Computed values

r²SCAN gives NpRh3Zn2 (P-3m1) a magnetisation of 0.40 T and a spin polarisation at Fermi level of 54 %.

r²SCAN gives ZnPd14Mn (Amm2) a magnetisation of 0.40 T and a spin polarisation at Fermi level of -64 %.

r²SCAN predicts that FeMn4Zr5 (P4/mmm) has a magnetisation of 0.72 T and a spin polarisation at Fermi level of -32 %.

r²SCAN gives RuCu3Cl2F6 (C2/m) a magnetisation of 0.20 T and a spin polarisation at Fermi level of -100 %.

r²SCAN+U gives PdFe2Sr3O9 (P-3m1) a magnetisation of 0.55 T and a spin polarisation at Fermi level of -51 %.

r²SCAN+rVV10 predicts that RhMn2S6 (C2/m) has a magnetisation of 0.37 T and a spin polarisation at Fermi level of 37 %.

r²SCAN+rVV10 predicts that Sc2CeRb3Se6 (C2/m) has a magnetisation of 0.033 T.

r²SCAN gives Ni10NbLa (Pmmm) a magnetisation of 0.22 T and a spin polarisation at Fermi level of -46 %.

r²SCAN+rVV10 gives NpAcRb2Se4 (P2/m) a magnetisation of 0.17 T.

r²SCAN gives PuRhH5 (Immm) a magnetisation of 0.94 T and a spin polarisation at Fermi level of 83 %.

r²SCAN+U+rVV10 gives MnAgBr4 (C2/m) a magnetisation of 0.29 T and a spin polarisation at Fermi level of 88 %.

r²SCAN gives CsMn5Se8 (C2/m) a magnetisation of 0.72 T and a spin polarisation at Fermi level of 100 %.